First-principles data

Calculations on Pt5Al3 [Pbam] (r2SCAN structure, axes c < a < b) with PBEsol + Boltzmann transport with a constant mean free path (remark: the same calculation in r2SCAN missed its lab check) yield a low-field Hall coefficient R0 for H ∥ a at T = 295 K of -8.52 ×10⁻¹⁰ m³/C, an initial slope dρ_H/dB of the ordinary Hall resistivity for B ∥ b at 295 K (negative if electron-like) of -4.98 ×10⁻¹⁰ m³/C, a normal Hall coefficient at 295 K in a weak magnetic field parallel to c (negative for n-type conduction) of -3.31 ×10⁻¹⁰ m³/C and a directionally averaged low-field Hall coefficient R0 at T = 295 K of -5.60 ×10⁻¹⁰ m³/C.

With HSEsol, we obtain for a germanium–silicon divacancy in zinc-blende Si₀.₅Ge₀.₅ (ordered alloy, lowest-energy configuration for each charge state) (remark: the spin is unsure; not checked against measurements) a relaxation volume ΔV_rel of the -3 charge state, Fermi energy at the valence band edge of -36.9 Å^3, a relaxation volume in charge state -3 with the Fermi level at the conduction band minimum of -28.9 Å^3, a lower bound over defect orientations of the formation energy change per unit tensile biaxial strain in the (001) plane, charge -3, Fermi level at VBM of 226 meV/%, a maximum dE_f/dε over defect orientations for biaxial tensile strain in the (001) plane, q = -3, EF at the VBM of 278 meV/%, a minimum ∂E_form/∂ε over orientations, uniaxial tension along [110] with lateral relaxation, charge state -3, Fermi level at Ev of 80 meV/% and a strain coefficient of the formation energy (tension positive) for uniaxial loading along [110] with free lateral relaxation, most positive over orientations, charge -3, Fermi level at EV of 186 meV/%.

Calculations on vacant O site near the boundary between non-crystalline HfO₂ and non-crystalline InGa₃Zn₂O₈ (site with 2 Ga and 1 Zn neighbors in amorphous InGa₃Zn₂O₈, 5.0 Å away from interface 1) with HSE06 hybrid DFT (remark: one site in one model; one charge is only metastable; the glass itself may hold the carrier; includes a wider rearrangement of the stack; a lower structure may be missing; this method missed its lab check; includes rebonding) yield a mass-weighted distortion ΔQ (+2/0) of 24.4 amu^½ Å.

Calculations on F on O's site next to F on O's site in MgO [Fm-3m] (in its lowest form at each charge) with HSE06 hybrid DFT (remark: not checked against measurements) yield a change in defect formation energy at -1.5% volumetric strain under hydrostatic deformation, charge state 0 of 252 meV, a change in defect formation energy at +1.5% volumetric strain under hydrostatic deformation, charge state 0 of -251 meV, a formation energy relative to the unstrained crystal at -2% biaxial strain in the (001) plane, most stable orientation, defect charge 0 of 328 meV, a formation energy relative to the unstrained crystal at +2% biaxial strain in the (001) plane, most stable orientation, defect charge 0 of -563 meV, a ΔE_form (-1% strain, uniaxial stress ∥ [110], q = 0, most stable orientation) of 89 meV and a ΔE_form (+1% strain, uniaxial stress ∥ [110], q = 0, most stable orientation) of -170 meV.

Calculations on the intrinsic stacking fault on (111) in Rh [Fm3̄m] with PBEsol on r²SCAN geometries yield a planar fault energy of 224 mJ/m².

With scalar-relativistic CCSD(T), we obtain for an isolated neutral Na–Bi atom pair (lowest-energy state found, zero impact parameter, as a function of c.m. collision energy) (remark: not checked against measurements; lacks spin-orbit coupling, which matters here) a r_min(E = 1 eV) of 2.183 angstrom, a r_min(E = 3 eV) of 1.988 angstrom, a r_min(E = 10 eV) of 1.649 angstrom, a r_min(E = 30 eV) of 1.339 angstrom and a r_min(E = 100 eV) of 1.046 angstrom.

Calculations on an O atom (bonded to 4 Zn at 1.93 to 2.22 Å) in Ga-Zn-O in the amorphous phase (Ga:Zn at. ratio 1:2) (sample 1, generated by quenching, no defect introduced) with HSE06 on r²SCAN geometries (remark: such values missed their lab check; a learned potential made the glass) yield a C_Q(¹⁷O) of 3.42 MHz.

Calculations on atomic Si adlayer on Ru(101̄1) (in-plane cell area 0.93 nm²) with optB88-vdW//rev-vdW-DF2 yield an average formation energy per adsorbate at a coverage of 17.3 nm⁻², relative to gas-phase SiH₄ and H₂ of -0.92 eV and an average formation energy per adsorbate at a coverage of 19.4 nm⁻², relative to gas-phase SiH₄ and H₂ of -0.79 eV.

With B2GP-PLYP-D3(BJ)//ωB97X-D3(BJ), we obtain for the gas-phase dissociative electron attachment e⁻ + B(CH2tBu)Cl2 → B(CH2tBu)Cl + Cl⁻ (remark: not checked against measurements) a 0 K thermochemical threshold energy of 1.56 eV.

With RPBE//r²SCAN+rVV10, we obtain for the etch step CF3I(g) → CF3 (on 1 O) + I (on 2 Hf) (CF3I breaking its C-I bond) on bare monoclinic HfO2(001) (1.06 nm² cell) (remark: not checked against measurements; the surface is metastable, as it has a lower form) an adsorption energy of the reactant in the initial state, negative when bound of 0.17 eV and a reaction energy from the separated reactants to the product of -1.43 eV.

With scalar-relativistic r²SCAN, we obtain for an isolated neutral Mn–Ta atom pair (most stable electronic state found) an E_HOMO at R = 1.3 Å of -3.92 eV, an E_HOMO at R = 1.4 Å of -4.04 eV, an E_HOMO at R = 1.5 Å of -4.21 eV, an E_HOMO at R = 1.6 Å of -4.43 eV, an E_HOMO at R = 1.8 Å of -3.59 eV and an E_HOMO at R = 2 Å of -3.25 eV.

With HSE06 on r²SCAN geometries, we obtain for an O atom (neighbours Ga at 1.80 Å (which has 4 O), In at 2.05 Å (5 O), Zn at 2.18 Å (5 O); 2.7 Å from the defect) at interstitial H (charge -1; as H on metal; nearest metals Zn at 1.6 Å, Ga at 1.8 Å, Zn at 2.8 Å, Zn at 2.9 Å and Ga at 2.9 Å) in amorphous In-Ga-Zn-O (In:Ga:Zn = 1:3:2) (remark: such values missed their lab check; a learned potential made the glass; usually not the lowest form at this charge) a C_Q(¹⁷O) of 5.42 MHz and an EFG tensor asymmetry of 0.57.

Calculations on a shorted capacitor of tetragonal (P4mm) PbTiO3 (001) between Pt(001) electrodes (17 cation planes thick, ending in TiO2, at -1% biaxial strain, fcc Pt strained to fit the film, abrupt single-domain model, planes counted from the interface that the polarization points away from) with r²SCAN+rVV10 (remark: not checked against measurements) yield a plane-resolved DOS at E = EF in cation plane no. 13 of 0.00030 per eV per cation, a plane-resolved DOS at E = EF in cation plane no. 14 of 0.00062 per eV per cation, a plane-resolved DOS at E = EF in cation plane no. 15 of 0.016 per eV per cation, a plane-resolved DOS at E = EF in cation plane no. 16 of 0.035 per eV per cation and a plane-resolved DOS at E = EF in cation plane no. 17 of 0.28 per eV per cation.

With r2SCAN meta-GGA, we obtain for an O atom (neighbours Ga at 1.85 Å (which has 4 O), Ga at 1.89 Å (4 O), Ga at 1.97 Å (3 O); 3.5 Å from the defect) at an O vacancy holding one H (charge 0; as H on metal; the missing O was bonded to 1 Ga and 3 Zn; nearest metals Ga at 1.6 Å, Zn at 2.0 Å, Zn at 2.1 Å, Zn at 2.8 Å and Ga at 3.2 Å) in Ga-Zn-O in the amorphous phase (Ga:Zn at. ratio 1:5) (remark: not checked against measurements; a learned potential made the glass; this form is never the stable one in HSE06) an isotropic ¹⁷O hyperfine constant a_iso of -54.5 MHz, a ¹⁷O hyperfine principal value (smallest in magnitude) of -47.6 MHz, an intermediate-magnitude ¹⁷O A-tensor principal component of -47.7 MHz and a principal value of A(¹⁷O) with the largest magnitude of -68.2 MHz.

Calculations on the polar Pca2₁ phase of HfO₂ with 6.25 cat.% Y and 6.25 cat.% Nb ((001) film, -2% epitaxial strain, one Hf₂₈Y₂Nb₂O₆₄ SQS supercell) with r²SCAN+rVV10 (remark: not checked against measurements) yield a tr(ε^S)/3 (static, relative) of 20.6, an out-of-plane static relative permittivity of the film, strain-clamped of 21.6, an orientationally averaged ε∞ of 4.83, an εa at fixed strain (static, long axis) of 18.4, a clamped static relative permittivity along b of 21.8 and an ε33^S (static, polar axis c) of 21.6.

Calculations on the reaction Mo(C6H6)* + O* → Mo* + cyclo[CH(O)CHCHCHCHCH]* on Mo(111) with rev-vdW-DF2 (remark: this method missed its lab check; the saddle is only one stage's, and another may be higher; DFT didn't follow the whole path) yield an activation barrier with respect to the separately adsorbed reactants of 1.83 eV.